Compound  Case  Method  net atomic charge of germanium from intrinsic atomic orbitals [e]  Intrinsic atomic orbital charge on the 8-hydroxyquinolinate ligand [e]  IAO charge per coordinated OH group (avg.) [e]  q<sub>IAO</sub>(most positive H) [e]
[Ge(C<sub>9</sub>H<sub>6</sub>NO)(OH)<sub>3</sub>] (solvent: water)  trigonal bipyramidal, singlet, ligand bound by 1 phenolic O and 1 ring N; ligand, in any protonation state: 8-hydroxyquinolinate  ωB97M-V/SMD//B3LYP-D4 with no outer waters  1.70  -0.23  -0.49  0.407